In1 Ir1 Ru1 Ti1 (space group F-43m, cubic) was studied in HSE06 (remark: doubtful), where its theoretical min. direct gap equals 0.325 eV.